Computed values

compound & symmetry & method & shear modulus (Hill average) [GPa] & Young's modulus (Hill average) [GPa] & Poisson's ratio (Hill average) & longitudinal speed of sound in a polycrystal [km/s] & transverse speed of sound in a polycrystal [km/s] & elastic Debye temperature [K] \\
\hline
FePt$_{5}$Ni$_{6}$ & No. 71 & PET-OMat-S (machine-learned potential) & 84.14 & 218.6 & 0.299 & 4.466 & 2.392 & 338.1 \\